Simulation summary

Within r2SCAN, Bi2Pd2O7 (space group Fd-3m) is found to have a shear elastic modulus of 78.0 GPa, an elastic modulus of 205 GPa, a Poisson coefficient of 0.32, a calculated density of 8.81 g/cc, a K of 186 GPa and a universal elastic anisotropy (AU) of 0.05.